Calculated properties

wurtzite GaN (P63mc), W on Ga's site, charge +1, 2 unpaired electrons by r2SCAN => on-site force constant of W (softest direction) 20.7 eV/Å², on-site force constant of W (intermediate direction) 26.7 eV/Å², on-site force constant of W (stiffest direction) 26.7 eV/Å²